1T-NbSe2: theory against experiment

Lattice constant a. Measurements give 3.53 Å (CdI2 type, listed with 1050 C). Calculations give 3.425 Å with PBE+D3(BJ), 3.482 Å with r2SCAN+D3(BJ), 3.489 Å with r2SCAN+rVV10 and 3.525 Å with rVV10.

Lattice constant c. Measurements give 6.29 Å (1T). Calculations give 6.105 Å with PBE+D3(BJ), 6.244 Å with r2SCAN+D3(BJ), 6.28 Å with r2SCAN+rVV10 and 6.326 Å with rVV10.